HfNb2N3 (space group P-3m1) was studied in MS2, where its DOS within ~0.2 eV of E$_{F}$ equals 0.433 states/eV per atom. S1 Si1 Zn3 (space group P3m1) was studied in revPBE, where its DOS within ~0.2 eV of E$_{F}$ equals 0.170 states/eV per atom. Within r²SCAN, Al2 Cu1 Ti1 (space group Imm2) is found to have a DOS within ~0.2 eV of E$_{F}$ of 0.791 states/eV per atom and a Fermi-surface average of v$_{F}$ of 3.525 10⁵ m/s. CsCl-type CoSi (space group Pm-3m) was studied in PBE, where its DOS within ~0.2 eV of E$_{F}$ equals 0.841 states/eV per atom, its near-E$_{F}$ spin polarization equals -56.94 %, its largest on-site spin moment equals 0.572 μ_B and its energy relative to the P213 phase equals 203.2 meV atom⁻¹.